Simulation summary

clean W(110) surface, reaction AlMe2(OiPr) → AlC4H10O* + CH3* (AlMe2(OiPr) = isopropoxodimethylaluminium) at a full inhibitor layer of butanethiol (bound by BuSH → C4H9S* + ½ H2; 6.1 per nm²), supercell area 1.48 nm², p_gas = 10 Pa by transition-state theory on r2SCAN+rVV10 (remark: not checked against measurements; from a constrained structure, not a true saddle; the final products' energy is unknown; the inhibitors move aside, over an unknown barrier; the top may be a constrained point on the way into the layer; with estimated vibrations) => log10(net TOF / s⁻¹) at 150 °C, without competing reactions -37.3, log10(net TOF / s⁻¹) at 250 °C, without competing reactions -30.7, log10(net TOF / s⁻¹) at 350 °C, without competing reactions -26.2
bare TiN(100), reaction [C4H9S]* + MoO2Br2 → Br* + [C4H9S]MoO2Br* at a full inhibitor layer of butanethiol (bound by BuSH → C4H9S* + ½ H2; 5.6 per nm²), less one molecule per cell,, 1.78 nm² cell, gas at 10 Pa by transition-state theory on r2SCAN+rVV10 (remark: not checked against measurements; a higher saddle may lie on the way; from a constrained structure, not a true saddle; in the adsorbed product the ligand only bridges to the surface; other bonds change too; the reference layer relaxed to a lower form; the top is only an upper limit; the top may be a constrained point on the way into the layer; the top of the way in, as none of the reaction's own was located; with estimated vibrations) => log10 kr (reverse reaction, kr in s⁻¹) at 400 °C -2.0
disordered RuO2 layer on Ru(0001), with 3.8 OH per nm² (a model of ruthenium's native oxide), reaction AlMe3 → C3H8Al* + H* (by C-H scission; AlMe3 = trimethylaluminium), 1.57 nm² cell by optB88-vdW//r2SCAN+rVV10 (remark: not checked against measurements; a structure isn't fully relaxed; its electronic state is in doubt; one patch of a glass that a learned potential made; other bonds change too; the reference surface relaxed to a lower form) => energy change of reaction from isolated reactants to adsorbed products -1.67 eV
clean Ru(0001) surface, reaction Hf(NMe2)4 → C8H23HfN4* + H* (by C-H scission; Hf(NMe2)4 = tetrakis(dimethylamido)hafnium) at a full inhibitor layer of phenol (bound by phenol → C6H5O* + ½ H2; 2.5 per nm²), A = 1.57 nm² per cell by r2SCAN+rVV10 (remark: not checked against measurements) => apparent barrier (transition state vs. separated reactants) -0.03 eV, reaction barrier from the adsorbed state 0.90 eV, inhibitor-induced shift in transition-state energy (inhibited minus uninhibited surface, each at its best site) 3.55 eV, energy change of reaction from isolated reactants to adsorbed products -0.77 eV
clean Cu(110) surface, reaction Ru(tmm)(CO)3 → Ru(tmm)(CO)2* + CO* (Ru(tmm)(CO)3 = tricarbonyl(trimethylenemethane)ruthenium) at a full inhibitor layer of aniline (bound by aniline → C6H6N* + ½ H2; 3.7 per nm²), A = 1.08 nm² per cell by rev-vdW-DF2//r2SCAN+rVV10 (remark: not checked against measurements; from a constrained structure, not a true saddle) => apparent barrier (transition state vs. separated reactants) 0.90 eV, reaction barrier from the adsorbed state 1.42 eV, inhibitor-induced shift in transition-state energy (inhibited minus uninhibited surface, each at its best site) 2.14 eV
amorphous SiO2 surface bearing 4.1 OH groups per nm², reaction O-H* + Mn(iPr-amd)2 → O-Mn(iPr-amd)* + HiPr-amd (Mn(iPr-amd)2 = bis(N,N'-diisopropylacetamidinato)manganese) at a full inhibitor layer of (dimethylamino)trimethylsilane (bound by SiMe3(NMe2) + H* → SiC3H9* + C2H7N; 2.8 per nm²), less one molecule per cell,, A = 1.45 nm² per cell by ωB97M-V//r2SCAN+rVV10 (remark: not checked against measurements; crowded by its periodic images; one patch of a glass that a learned potential made; the slab has a lower form) => reaction barrier from the adsorbed state 0.49 eV
amorphous MoO3 with 4.1 OH per nm² (a model of molybdenum's native oxide), H2O adsorbed on a full inhibitor layer of butylphosphonic acid (bound by BuPO3H2 + OH* → PC4H10O3* + H2O; 3.4 per nm²), 1.46 nm² cell by ωB97M-V//r2SCAN+rVV10 (remark: r2SCAN+rVV10 missed its lab check on layers' densities and losses; one patch of a glass that a learned potential made) => molecular adsorption energy (negative if bound) -0.46 eV
amorphous HfO2 surface bearing 6.7 OH groups per nm², reaction Si3H8 → SiH2(SiH3)* + SiH3*, supercell area 1.19 nm², p_gas = 10 Pa by transition-state theory on ωB97M-V//r2SCAN+rVV10 (remark: r2SCAN+rVV10 missed its lab check on sticking probabilities; a higher saddle may lie on the way; a lower path may exist; one patch of a glass that a learned potential made; other bonds change too; with estimated vibrations) => log10 of the rate constant from the adsorbed state in s⁻¹ at 250 °C -0.5
amorphous Al2O3 surface bearing 7.2 OH groups per nm², bis(acetylacetonato)dicarbonylruthenium adsorbed, A = 2.22 nm² per cell by optB88-vdW//r2SCAN+rVV10 (remark: not checked against measurements; one patch of a glass that a learned potential made; the slab has a lower form) => molecular adsorption energy (negative if bound) -1.66 eV
wurtzite CoO(0001) with 5.7 bridging OH per nm² (a model of cobalt's native oxide), reaction Ru(tmm)(CO)3 → C7H5O3Ru* + H* (by C-H scission, and then H2O leaves to the gas; Ru(tmm)(CO)3 = tricarbonyl(trimethylenemethane)ruthenium) at a full inhibitor layer of butanethiol (bound by BuSH + OH* → C4H9S* + H2O; 5.7 per nm²), less one molecule per cell,, 1.40 nm² cell by r2SCAN+rVV10 (remark: not checked against measurements; from a constrained structure, not a true saddle; the highest top is that of the by-product's leaving; the true top may be higher) => apparent barrier (transition state vs. separated reactants) 2.97 eV, reaction barrier from the adsorbed state 3.47 eV, energy of an earlier top, at which the bonds change (relative to the separated reactants) 1.93 eV
a-Si3N4 with 4.3 NH2/nm² and 4.3 NH/nm², reaction [C9H21NO3Si]H* + Hf(NMe2)4 → [C9H21NO3Si]Hf(NMe2)3* + HNMe2 (Hf(NMe2)4 = tetrakis(dimethylamido)hafnium) at a full inhibitor layer of (3-aminopropyl)triethoxysilane (bound by APTES → SiC9H22NO3* + H*; 1.7 per nm²), supercell area 1.16 nm², p_gas = 10 Pa by transition-state theory on r2SCAN+rVV10 (remark: not checked against measurements; an unconfirmed saddle; its edge-sharing tetrahedra may be unusually reactive; one patch of a glass that a learned potential made; the reference layer relaxed to a lower form; the slab has a lower form; with estimated vibrations) => Arrhenius activation energy of the reaction from the adsorbed state at 250 °C 0.72 eV, log10 of the first-order pre-exponential factor for reaction of the adsorbed species in s⁻¹ at 250 °C 13.1, log10 of the rate constant from the adsorbed state in s⁻¹ at 250 °C 6.1, log10 kr (reverse reaction, kr in s⁻¹) at 250 °C 8.9, log10 of the reactive sticking probability at 250 °C -10.0
bare Mo(110), reaction Hf(MeCp)2Me2 → HfC12H13* + H* + CH3* + CH3* (in which further bonds part too; Hf(MeCp)2Me2 = dimethylbis(methylcyclopentadienyl)hafnium), 1.12 nm² cell by RPBE//r2SCAN+rVV10 (remark: r2SCAN+rVV10 missed its lab check on barriers; a higher saddle may lie on the way; crowded by its periodic images; other bonds change too) => apparent barrier (transition state vs. separated reactants) 0.79 eV, largest step barrier relative to a minimum on the path 0.32 eV
(NH2 + H)/Si(100)-(2×1) (1 NH2 and 1 H per dimer, all NH2 on the same side of the row), reaction N-H* + Hf(MeCp)2Me(OMe) → N-Hf(MeCp)2(OMe)* + CH4 (Hf(MeCp)2Me(OMe) = methoxo(methyl)bis(methylcyclopentadienyl)hafnium), supercell area 1.18 nm², p_gas = 10 Pa by transition-state theory on optB88-vdW//r2SCAN+rVV10 (remark: r2SCAN+rVV10 missed its lab check on sticking probabilities; crowded by its periodic images) => log10(net TOF / s⁻¹) at 150 °C, without competing reactions -5.2, log10(net TOF / s⁻¹) at 250 °C, without competing reactions -5.0, log10(net TOF / s⁻¹) at 350 °C, without competing reactions -4.9, log10(net TOF / s⁻¹) at 450 °C, without competing reactions -4.7